We ran DFT (PBE) on Ti3CN2 in P-3m1 (+1.6% biaxial strain in the (0001) plane) and found that its relative change in the (0001) interplanar spacing is -0.922 %.